DFT results

Crystal  Space group  Case  Theory  T_s (first symmetry-changing transition of the MD-averaged structure, universal ML potential) [K]
SrMg5P4  P-3m1  temperature: 2400  PET-MAD, by heating in classical dynamics  2025